First-principles data

At the rev-vdW-DF2 with HSE06 band edges level, Se on O's site in Pb2ZrTiO6 (R3m) (on the 9b site with 1 Ti + 1 Zr neighbours at a mean 2.05 Å, with the pure elements as reservoirs) (remark: a lower state may be missing; not checked against measurements) shows a formation energy with the Fermi level at midgap of 4.40 eV and a defect charge state q (E<sub>F</sub> at midgap) of 0.00 e.

At the HSE06 on r2SCAN geometries level, O-doped 3C-SiC (F-43m) with 6.25% of the Si sites substituted (3.0×10²¹ cm⁻³) (non-SOC calculation, ordered array of charge-neutral dopants, local symmetry C<sub>2v</sub>, undoped lattice constants from r2SCAN) (remark: not checked against measurements) shows a magnetic moment per dopant atom of 2 Bohr magnetons, a magnetisation projected onto the O atom of 0.12 Bohr magnetons and a spin moment on the atoms adjacent to O of 0.79 Bohr magnetons.